Simulation summary

W2MoN3 (Cm) / DFT (r2SCAN) / volume per atom 10.2 Å³/atom
Ru3Ni2 (Cmmm) / hybrid DFT (HSE06) / density of states within about 0.2 eV of the Fermi energy 0.872 states/eV per atom
TaB (Cmcm), +1.6% biaxial strain in the (001) plane, other dimensions held / HSEsol / softest optical mode frequency at q = 0 (negative if unstable) 158.8 cm⁻¹
ordered SrSe2.5S0.5 (P1) / DFT (r2SCAN) (remark: doubtful) / me* 0.35 m0
MoZr5N6 (P-6m2) / PBEsol+DMFT / largest lasting magnetic moment of any d shell in the paramagnetic regime 0.232 μB / largest instantaneous d-shell magnetic moment 1.701 μB / m*/m_band 1.075
La3As2 (C2/m) / MACE-MPA-0 (machine-learned potential) / volume per atom 33.7 Å³/atom
BaGaH5 (F-43m) / DFT (r2SCAN) / volume per atom 12.2 Å³/atom
CuPtNiAl3 (P4mm) / PBEsol+DMFT / largest lasting magnetic moment of any d shell in the paramagnetic regime 0.031 μB / largest instantaneous d-shell magnetic moment 0.920 μB / m*/m_band 1.049